Computed values

* double perovskite Sr2TmRuO6: r2SCAN max. spin moment in a sphere (excl. 4f moments) 1.59 μ_B, avg. spin splitting (VBM − 1 eV to VBM) 0.012 eV, average spin splitting in the lowest 1 eV of unoccupied states 0.007 eV, altermagnetic stabilisation energy, min E_other − min E_AM -0.9 meV per magnetic atom
* Ho2FeGa8 (space group P4/mmm, #123): r2SCAN max. spin moment in a sphere (excl. 4f moments) 2.02 μ_B
* Er2FeSi2 (space group C2/m, #12): r2SCAN max. spin moment in a sphere (excl. 4f moments) 2.29 μ_B
* Pr6CoBr10 (space group P-1): r2SCAN+rVV10 max. spin moment in a sphere (excl. 4f moments) 0.67 μ_B
* Er2FeGa8 (space group P4/mmm): r2SCAN max. spin moment in a sphere (excl. 4f moments) 2.00 μ_B
* ErFeC2 (space group Amm2, #38): r2SCAN max. spin moment in a sphere (excl. 4f moments) 1.63 μ_B
* C15 DyMn2: r2SCAN max. spin moment in a sphere (excl. 4f moments) 3.86 μ_B, altermagnetic stabilisation energy, min E_other − min E_AM -20 meV per magnetic atom
* Ho2Fe2Si2C (space group C2/m, #12): r2SCAN max. spin moment in a sphere (excl. 4f moments) 1.40 μ_B